DFT results

β-ZrF4(100) slab with one ZrF4 unit added, ligand transfer F* + TiCl4 → Cl* + TiFCl3, which hands Cl to the added Zr atom (originally bonded to 6 F; already with 1 Cl in place of as many F), lateral cell area of 1.54 nm² by r2SCAN+rVV10 => new chlorine–zirconium bond length in the product 2.33 Å